First-principles data

monoclinic Fe-Pt-Pd-Ni compound Fe3Pt3PdNi5 [Pm, #6], +1.5% uniaxial strain along [100]
functional: PBE
longest distance from Fe to its first shell of neighbours: 2.871 Å
mean transverse strain: -0.475 %

berthierite (FeSb2S4), -2.4% biaxial strain in the (001) plane
functional: r²SCAN
longest distance from Fe to its first shell of neighbours: 2.355 Å
strain normal to the (001) plane: 2.101 %

orthorhombic FeNiB (iron nickel boride) [Ima2, #46], +2.4% uniaxial strain along [010]
functional: PBEsol
longest distance from Fe to its first shell of neighbours: 2.709 Å
mean transverse strain: -0.709 %

FeNiB2 [Amm2], +0.75% uniaxial strain along [100]
functional: PBE
longest distance from Fe to its first shell of neighbours: 2.158 Å
mean transverse strain: -0.260 %

orthorhombic Mn-Fe-Co-Ni compound MnFeCoNi [Pmm2, #25], +0.8% uniaxial strain along [100]
functional: PBEsol
longest distance from Fe to its first shell of neighbours: 2.510 Å
mean transverse strain: -0.167 %

orthorhombic Co-Fe compound CoFe [Cmmm, #65], +2.25% uniaxial strain along [001]
functional: PBEsol
longest distance from Fe to its first shell of neighbours: 2.446 Å
mean transverse strain: -0.640 %

rutile-type ferrous fluoride, +2% biaxial strain in the (001) plane, other dimensions held
functional: r²SCAN
longest distance from Fe to its first shell of neighbours: 2.144 Å

MnFePd3Co3 [P2/m], +3% biaxial strain in the (010) plane
functional: PBEsol
longest distance from Fe to its first shell of neighbours: 2.704 Å
strain normal to the (010) plane: -3.964 %

monoclinic AuFeTe2 (gold iron telluride) [Cm, #8], +4.5% uniaxial strain along [100]
functional: PBEsol
longest distance from Fe to its first shell of neighbours: 2.558 Å
mean transverse strain: -1.903 %

orthorhombic Fe-Ni-Hg compound Fe3Ni4Hg [Pmmm, #47], +0.8% biaxial strain in the (001) plane
functional: PBE
longest distance from Fe to its first shell of neighbours: 2.745 Å
strain normal to the (001) plane: -1.092 %

FeCoPtNi [Pmm2], +1.6% uniaxial strain along [010]
functional: PBEsol
longest distance from Fe to its first shell of neighbours: 2.598 Å
mean transverse strain: -0.608 %

orthorhombic FeSe (ferrous selenide) [Cmme, #67], +1.5% biaxial strain in the (001) plane
functional: rev-vdW-DF2
longest distance from Fe to its first shell of neighbours: 2.629 Å
strain normal to the (001) plane: -1.506 %

orthorhombic Fe-Pd-Ni compound FePdNi [Imm2, #44], -1% uniaxial strain along [010]
functional: PBEsol
longest distance from Fe to its first shell of neighbours: 2.817 Å
mean transverse strain: 0.455 %

FeCo2NiB4 [Amm2], +2.4% uniaxial strain along [001]
functional: PBEsol
longest distance from Fe to its first shell of neighbours: 2.108 Å
mean transverse strain: -0.744 %

NiFe [Pmmn], -2% biaxial strain in the (001) plane
functional: PBEsol
longest distance from Fe to its first shell of neighbours: 2.628 Å
strain normal to the (001) plane: 2.005 %

orthorhombic FeTaO4 (iron(III) tantalate) [F222, #22]
functional: PBEsol
longest distance from Fe to its first shell of neighbours: 2.111 Å

monoclinic Fe3NiB4 (iron nickel boride) [Pm, #6], +0.8% biaxial strain in the (010) plane
functional: PBE
longest distance from Fe to its first shell of neighbours: 2.190 Å
strain normal to the (010) plane: -0.737 %

MnFe2Co [Cmmm]
functional: PBEsol
longest distance from Fe to its first shell of neighbours: 2.418 Å

orthorhombic Mn-Fe-Co-Ni compound MnFeCo2Ni4 [Pmm2, #25], +0.5% biaxial strain in the (010) plane
functional: PBE
longest distance from Fe to its first shell of neighbours: 2.515 Å
strain normal to the (010) plane: -0.610 %

orthorhombic FeSbAs [Pmn21, #31], -1% biaxial strain in the (001) plane
functional: PBE
longest distance from Fe to its first shell of neighbours: 2.570 Å
strain normal to the (001) plane: 0.344 %

orthorhombic NaLiFe2F6 (sodium lithium iron fluoride) [Amm2, #38], -1% uniaxial strain along [001]
functional: PBEsol
longest distance from Fe to its first shell of neighbours: 2.072 Å
mean transverse strain: 0.342 %

monoclinic Fe-Ni compound Fe5Ni3 [C2, #5], -3% uniaxial strain along [010]
functional: PBEsol
longest distance from Fe to its first shell of neighbours: 2.557 Å
mean transverse strain: 1.230 %

monoclinic Fe-Ni compound Fe2Ni [C2/m, #12], -0.5% biaxial strain in the (001) plane
functional: PBEsol
longest distance from Fe to its first shell of neighbours: 2.555 Å
strain normal to the (001) plane: 0.544 %

monoclinic Ti4Fe2O (titanium iron oxide) [C2/m, #12], +1.5% biaxial strain in the (001) plane
functional: PBE
remark: doubtful
longest distance from Fe to its first shell of neighbours: 1.928 Å
strain normal to the (001) plane: -1.364 %

β-FeB [Pnma]
functional: PBE
longest distance from Fe to its first shell of neighbours: 2.162 Å

marcasite iron disulphide [Pnnm, #58]
functional: LDA
longest distance from Fe to its first shell of neighbours: 2.198 Å

orthorhombic Fe-Co-Au compound Fe2Co3Au3 [Pmmm, #47], at 8 GPa
functional: PBE
longest distance from Fe to its first shell of neighbours: 2.757 Å
change in volume: -4.219 %

Mn2Fe3 [Fmmm], -3.6% biaxial strain in the (001) plane
functional: PBEsol
longest distance from Fe to its first shell of neighbours: 2.434 Å
strain normal to the (001) plane: 2.499 %

FePtNi2 [Pmm2], -4.5% biaxial strain in the (001) plane
functional: PBE
longest distance from Fe to its first shell of neighbours: 2.737 Å
strain normal to the (001) plane: 5.124 %

orthorhombic MnFeNiO4 (manganese iron nickel oxide) [Imma, #74], at 7.5 GPa
functional: PBEsol
longest distance from Fe to its first shell of neighbours: 1.873 Å
change in volume: -3.553 %

orthorhombic Fe-Co-Ni compound Fe5Co4Ni [Cmmm, #65], +0.8% biaxial strain in the (001) plane
functional: PBEsol
longest distance from Fe to its first shell of neighbours: 2.436 Å
strain normal to the (001) plane: -1.348 %

monoclinic NaFeSn2O6 (sodium iron tin oxide) [C2/c, #15], +0.8% biaxial strain in the (001) plane
functional: r²SCAN
remark: not the ground state
longest distance from Fe to its first shell of neighbours: 2.069 Å
strain normal to the (001) plane: -0.927 %